Calculated properties

formula  space group  system  functional  remark  result
cubic AlAs  F4̄3m  Al knock-on, PKA coordinated by 4 As, 144-atom supercell, 0 K, recoil direction [-1 0.15 0.55], 46° from the direction to a bonded neighbor, impact parameter 1.1 Å with the As atom 4.6 Å ahead, single trajectory, PKA energy 29.7 eV  r2SCAN molecular dynamics  -  number of Al lattice sites left unoccupied 1; number of As lattice sites left unoccupied 1; number of displaced atoms remaining (interstitial, off-site or antisite) 3; number of atoms relocated to another lattice site of their own species 1; final displacement of the primary knock-on atom 5.5 Å
Si₄O₅N₂ on (001)-oriented Si  -  Si atom (bonded to 4 Si at 2.31 to 2.35 Å; 2.8 Å from the defect's centre; 5.1 Å into the Si from the interface) at interstitial H (charge +1; 5.4 Å into the Si from the interface) in a stack  r2SCAN ΔSCF on HSE06 geometries  atoms' shifts narrowly missed their lab check; one small model of the interface; the frozen core made Si's shifts 12% too large in test molecules  Si 2p core-level shift relative to the same atom in the defect-free structure 0.40 eV
amorphous Ga-Zn-O with Ga:Zn = 2:1  -  Ga atom (bonded to 5 O; 3.35 Å from the defect) at interstitial H (charge -1; as H on metal; nearest metals Ga at 1.6 Å, Zn at 1.8 Å, Ga at 3.0 Å, Ga at 3.1 Å and Ga at 3.2 Å)  r²SCAN  not checked against measurements; a learned potential made the glass; usually not the lowest form at this charge; includes a lasting rearrangement of the glass; without the cell's charged background, about 0.2 eV higher per unit of positive charge; with the core hole its sign may differ  initial-state gallium 1s core-electron binding energy minus its mean value in the film without defects -0.35 eV; Ga 1s BE shift (initial state only, same atom, defective minus pristine) 0.01 eV
Ni(Me-amd)2 adsorbed on Al/Ni-terminated NiAl(110) precovered with 12.2 Al per nm²  -  1.64 nm² cell, Me-amd: N,N'-dimethylacetamidinate  r2SCAN+rVV10//rev-vdW-DF2  the same calculation in rev-vdW-DF2 missed its lab check on clean surfaces; the surface itself rearranges; an adsorbed state may be short-lived  binding energy to the surface (negative if bound) -4.93 eV; adsorption energy penalty vs. the clean surface (positive = weaker binding) -1.48 eV
AlN  -  S_N–Sc_Al complex, charge 0, spin 1/2, about Cs symmetry, nucleus: Al with 3 N at 1.85 to 1.87 Å and 1 S at 2.19 Å, 3.71 Å from the atom with the most spin, mean of 2 alike  r2SCAN on HSE06 geometries  -  ²⁷Al quadrupolar coupling constant 9.96 MHz; N↑ − N↓ in the atom's Voronoi cell 0.010 electrons
gaseous SnMe2(NH2)  -  name: amidodimethyltin  G0W0@ωB97X-D3(BJ)//ωB97X-D3(BJ)  not checked against measurements  binding energy of occupied level 13 counted down from the HOMO, degenerate levels counted once 22.1 eV; binding energy of occupied level 14 counted down from the HOMO, degenerate levels counted once 25.7 eV
Al₂O₃/In₀.₅Ga₀.₅As(001) stack (As-terminated substrate)  -  As atom (bonded to 1 H at 1.50 Å, 1 Al at 2.45 Å, 1 Ga at 2.52 Å and 1 In at 2.65 Å; bonded to the added H; 1.4 Å into the In0.5Ga0.5As from the interface) at a regular As-As bond with added 2 H (charge 0; 1.2 Å into the In0.5Ga0.5As from the interface) in a stack  r2SCAN ΔSCF on HSE06 geometries  atoms' shifts narrowly missed their lab check; one small model of the interface; the alloy is an ordered stand-in; atoms move off their sites  As 3d core-level shift relative to the same atom in the defect-free structure 0.31 eV
Si₃H₈ on tetragonal WSi₂(112), Si-terminated, precovered with CO (9.6 nm⁻²)  -  in-plane cell area 1.24 nm²  RPBE//rev-vdW-DF2  the same calculation in rev-vdW-DF2 missed its lab check on clean surfaces; the surface itself rearranges; the layer rearranges into a lower form than its reference; the layer has a lower arrangement that the search missed; the search may have missed a lower arrangement of the layer; may include a further rebuilding of the surface; the layer is metastable  binding energy to the surface (negative if bound) 0.27 eV; adsorption energy penalty vs. the clean surface (positive = weaker binding) -0.01 eV
(0001) face of beta-Si₃N₄ bearing 6.0 fluorine atoms and 6.0 NH groups per square nanometer  -  etch step (*N)2SiF2 + CHF3(g) → (*N)SiF3 + *N(CHF2) (CHF3 breaking the Si-N back bond; once the site has reacted with 1 HF; the site also has a dative bond to *NH2), simulation cell of 1.50 nm²  r2SCAN+rVV10  not checked against measurements  pre-reaction adsorption energy (negative = favorable) -0.32 eV; reaction energy from separated reactants to product 0.15 eV
InP  -  S_P–Hᵢ complex, charge 0, atom: P with 4 In at 2.53 to 2.57 Å, 3.1 Å from the defect  HSE06 ΔSCF on r2SCAN geometries  such values missed their lab check, which had only other elements; one k-point can split like atoms by about 0.3 eV  P 2p XPS chemical shift relative to the defect-free host -0.14 eV
cubic TiN  Fm3̄m  vacancy-mediated migration of beryllium, substitutional on the Ti site, paired with V_Ti  RPBE on r2SCAN geometries  not checked against measurements; activation energies built on it missed their lab check  3D migration barrier 2.75 eV; peak energy of the highest impurity–vacancy exchange step, measured from the most strongly bound impurity–vacancy pair 2.75 eV
β-Ga₂O₃  C2/m  Oᵢ, N↑ − N↓ equivalent to 0 μB at q = 0 and 1 μB at q = -1, higher-lying local minimum at q = 0  HISS  one charge is never the lowest (negative U); this method missed its lab check  (0/−1) level relative to the valence band maximum 4.32 eV; (0/−1) level's depth below the conduction band minimum 1.07 eV